Calculated properties

| Crystal | Space group | System | Theory | Bulk modulus K [GPa] | measured |
|---|---|---|---|---|---|
| ScNiAl2 | Cmcm | - | PBE | 106 | - |
| monoclinic RbScTiO₄ | P2₁/m | - | r2SCAN+rVV10 | 82 | - |
| Zr2NiSb3 | P-4m2 | no spin | r²SCAN | 103 | - |
| quartz (SiO₂) | P3₂21 | - | r²SCAN | 38 | bulk modulus 36.6 GPa (quartz, isotropic polycrystalline average) |
| hexagonal Sc₆OsTe₂ | P-62m | - | r²SCAN | 74 | - |
| tetragonal GdZrSb | I4/mmm | - | r²SCAN | 79 | - |
| rhombohedral TlC₃F | R-3m | - | r2SCAN+rVV10 | 65 | - |
| tetragonal Li₄GdHg₄ | I4/mmm | - | r²SCAN | 38 | - |
| hexagonal DyIrSn | P-62m | - | r²SCAN | 132 | - |
| tetragonal Zn₄GaAsS₄ | I-4 | - | r²SCAN | 72 | - |
| cubic Ti₃CrC₄ | Pm-3m | spin polarisation off | r²SCAN | 277 | - |
| monoclinic LiAlO₂ | C2/m | - | r²SCAN | 173 | - |
| tetragonal ReNi₄Ir₃ | P-4m2 | - | PBE | 286 | - |
| Ca2Rh2As | Fdd2 | - | r²SCAN | 76 | - |
| orthorhombic RbHgScF₆ | Amm2 | - | r2SCAN+rVV10 | 45 | - |
| monoclinic ThTi₂O₆ | C2/m | - | r²SCAN | 161 | - |
| rhombohedral BiMg₂AlO₆ | R3 | - | r²SCAN | 161 | - |
| cubic LiLuIn₂ | Fm-3m | - | r²SCAN | 50 | - |
| BeB5P3 | P-43m | - | PBE | 169 | - |
| PaAl2 | P63/mmc | - | r²SCAN | 100 | - |
| cubic RuBe₄Si | F-43m | - | r²SCAN | 199 | - |
| ZrNi4Si2 | P42/mnm | no spin | r²SCAN | 200 | - |
| hexagonal WRe₃N | P6₃mc | - | r²SCAN | 393 | - |
| TiMoB2 | Pmc21 | - | r²SCAN | 275 | - |
| Ta2CoBe3 | P63/mmc | - | r²SCAN | 181 | - |
| Rb2NaRhF6 | Fm-3m | - | r²SCAN | 49 | - |
| rutile ZnF₂ | - | - | PBE | 96 | bulk modulus 105.2 GPa (adiabatic) |
| trigonal ordered K₀.₅Na₀.₅Si₄ | P3m1 | - | r2SCAN+rVV10 | 34 | - |
| triclinic TlAg₃Te₂ | P-1 | - | r2SCAN+rVV10 | 37 | - |
| monoclinic Rb₅Au₃S₄ | C2 | - | r2SCAN+rVV10 | 17 | - |
| tetragonal EuRe₄B₄ | P4₂2₁2 | - | PBE | 246 | - |
| tetragonal KPt₂P | P4/nmm | - | r²SCAN | 53 | - |